Computed values

Formula & Space group & Case & Functional & Remark & Electron affinity χ [eV] \\
\hline
BaAg2GeSeS3 & P1 & (11-1) surface, ending in Ag over SeS, from the bulk band edges & r²SCAN+rVV10 & - & 3.79 \\
magnesium vanadium oxide MgV₂O₄ & I4₁/a & (110) facet, terminated by a half-occupied layer of Mg over V₂O₄, pattern: 1 of 2 that end so, from the bulk band edges & HSE & - & 2.25 \\
Mg₃Te₂Se (010) & Cc & terminated by Mg over MgTeSe, from the bulk band edges & HSE & - & 3.08 \\
K₄(H₆TeO₆)(P₄O₁₂)·2H₂O (112̄) & C2/c & terminated by H (out of H₂O₃) over O (out of K₂HO₂), O, H, K₂HO (out of K₂HO₂), KO₂P, HO₃ (out of H₂O₃) and P, from the bulk band edges & HSE & - & 1.85 \\
Cu3In2GaSe6 & C2 & (001) surface, ending in Se over CuIn, from the bulk band edges & r²SCAN & - & 4.81 \\
SnTe₂S₆ (100) & C2/m & terminated by Te over 2 S, from the bulk band edges & HSE & - & 4.42 \\
Cs2AgCl3 & Pnma & (001) surface, ending in Cs over Cl, from the bulk band edges & r²SCAN+rVV10 & - & 1.07 \\
titanium tin oxide TiSn₉O₂₀ & C2/m & (101̄) facet, terminated by 5 O over TiSn₉O₁₀, from the bulk band edges & HSE & - & 5.60 \\
sodium erbium chloride NaErCl₄ & P2/c & (010) facet, terminated by 2 Cl over Na, from the bulk band edges & HSE & 4f levels left out & 2.06 \\
CuAlTeS (011) & I2₁2₁2₁ & terminated by Cu over Te, from the bulk band edges & HSE & - & 3.76 \\
Ni(N₂H₅)₂(SO₄)₂ (010) & P1̄ & terminated by H over O, from the bulk band edges & HSE & - & 1.80 \\
Zn₃Sb₄O₆F₆ (310) & I4̄3m & terminated by O (out of O₂F₂) over Sb, Sb, OF₂ (out of O₂F₂), ZnO₂, O₂F (out of O₂F₂) and Sb, from the bulk band edges & r²SCAN & - & 3.48 \\
Dy₂Be₂GeO₇ (101) & P4̄2₁m & terminated by BeO (out of BeO₂) over O (out of BeO₂) and DyO, from the bulk band edges & HSE & 4f levels left out & 1.90 \\
BaAl₂O(BO₃)₂ (101̄4) & R32 & terminated by AlO over O, from the bulk band edges & HSE & - & 0.90 \\
calcium zinc oxide Ca₃ZnO₄ & P4/mmm & (111) facet, terminated by CaO over CaO and ZnO, from the bulk band edges & HSE & - & 0.79 \\
sodium neodymium selenide NaNdSe₂ & R3̄m & (101̄1) facet, terminated by a half-occupied layer of Na over Se, from the bulk band edges & r²SCAN+rVV10 & 4f levels left out & 3.17 \\